Computed values

## ScTaGe2Te2 (P4mm), Si substituting for Ge, 1 in 8
PET-OMat-S (machine-learned potential) results
substitution energy: 0.02 eV

## As2Te3 (C2/m), Ge substituting for As (next to 6 Te), 1 in 12
PET-MAD-S 1.6+D3(BJ) (machine-learned potential) results
substitution energy: -0.12 eV

## In3GaAl2N6 (P1), P substituting for N (site 2 of 6), 1 in 12
MACE-MPA-0 (machine-learned potential) results
substitution energy: 1.75 eV

## zinc-blende SiGe (F-43m), Sn substituting for Si, 1 in 16
SevenNet-0 (machine-learned potential) results
substitution energy: 0.20 eV

## MoWSi4 (#11), Al_Si (next to 2 Mo, 5 Si and 3 W), substitution level 1/16
PET-OMAD-S (machine-learned potential) results
substitution energy: 0.24 eV

## AlGaN2 (#156), Sn_Ga (site 2 of 2), substitution level 1/8
LAK results
remark: doubtful: it includes the strain energy of another functional's geometry
substitution energy: 4.20 eV

## Al5GaAs6 (#156), Zn_Al (site 4 of 5), substitution level 1/15
vdW-DF results
remark: doubtful: it includes the strain energy of another functional's geometry
substitution energy: 1.49 eV

## Zr3GeO8 (#121), Ta_Zr (4-fold site), substitution level 1/6
SevenNet-l3i5 (machine-learned potential) results
substitution energy: 1.95 eV

## Ag3Cu3N2 (P-4m2), Pb substituting for Ag (site 2 of 2), 1 in 12
SevenNet-0 (machine-learned potential) results
substitution energy: 0.25 eV

## WSeTe (#186), Mo_W, biaxial ε_∥ = -1.5% on (0001), doping level 1/8
r2SCAN+rVV10 results
remark: doubtful: it includes the strain energy of another functional's geometry
substitution energy: -0.57 eV

## Al3Pt2 (#164), Cd_Al (11-fold site), biaxial ε_∥ = -0.8% on (0001), doping level 1/27
DFT (PBEsol) results
remark: doubtful
substitution energy: 1.33 eV

## SrZrO3 (Imma), Bi substituting for Zr, 1 in 6
PET-OMat-S+D3(BJ) (machine-learned potential) results
substitution energy: 8.02 eV